Computed values

Compound & Symmetry & Case & Functional & Result \\
\hline
ZrHg2Sb & I-4m2 & - & HSEsol & density of states within about 0.2 eV of the Fermi level 0.378 states/eV per atom; mean Fermi velocity 5.829 10⁵ m/s \\
Al$_4$V$_2$Y & I4/mmm & on the lattice of YTi2Al4 & DFT-LDA & density of states within about 0.2 eV of the Fermi level 0.667 states/eV per atom \\
Cu$_2$GeS$_3$ & Imm2 & +1.5% biaxial strain in the (100) plane & DFT (PBEsol) & density of states within about 0.2 eV of the Fermi level 0.086 states/eV per atom; energy relative to the unstrained cell 3.266 meV/atom; mean in-plane stress, positive in tension 2.021 GPa \\
YMg$_3$Te$_4$ & Cmmm & +3% biaxial strain in the (001) plane & HSE06 hybrid DFT & density of states within about 0.2 eV of the Fermi level 0.277 states/eV per atom \\
Ta$_2$HfC & Cmmm & - & DFT (PBEsol) & density of states within about 0.2 eV of the Fermi level 0.468 states/eV per atom; mean Fermi velocity 3.980 10⁵ m/s \\
ZnSn$_2$Sb$_2$ & P3m1 & - & optB88-vdW & density of states within about 0.2 eV of the Fermi level 0.414 states/eV per atom \\
Ti$_3$ZrGe$_2$ & Fmm2 & +2.4% uniaxial strain along [100], other dimensions held & DFT (PBEsol) & density of states within about 0.2 eV of the Fermi level 0.686 states/eV per atom; energy relative to the unstrained cell 7.235 meV/atom; uniaxial stress, positive in tension 5.508 GPa \\
rock-salt NbC & - & - & vdW-DF2 & density of states within about 0.2 eV of the Fermi level 0.408 states/eV per atom; mean Fermi velocity 7.389 10⁵ m/s \\
CdZr$_3$C & Cmcm & - & DFT-LDA & density of states within about 0.2 eV of the Fermi level 0.773 states/eV per atom \\
LiMg$_7$ & P$\bar{6}$m2 & - & LAK & density of states within about 0.2 eV of the Fermi level 0.316 states/eV per atom \\
WAs & Pnma & - & OFR2 & density of states within about 0.2 eV of the Fermi level 0.453 states/eV per atom \\
IrRu$_5$ & Amm2 & - & r2SCAN meta-GGA & density of states within about 0.2 eV of the Fermi level 0.713 states/eV per atom \\
Zr2CuGa3 & R-3m & - & r2SCAN meta-GGA & density of states within about 0.2 eV of the Fermi level 0.495 states/eV per atom \\
Zn$_2$CuPdCa$_4$ & P$\bar{6}$m2 & - & r2SCAN+D3(BJ) & density of states within about 0.2 eV of the Fermi level 0.659 states/eV per atom; shear modulus (Hill average) 12.79 GPa; Young's modulus (Hill average) 33.90 GPa; elastic constant C11 67.72 GPa; elastic constant C12 43.40 GPa; elastic constant C13 14.74 GPa \\
TiHfN$_2$H$_2$ & P4mm & - & rSCAN & density of states within about 0.2 eV of the Fermi level 0.070 states/eV per atom \\
Sn$_2$Ca & R$\bar{3}$m & - & MN15-L & density of states within about 0.2 eV of the Fermi level 0.222 states/eV per atom; mean Fermi velocity 4.577 10⁵ m/s \\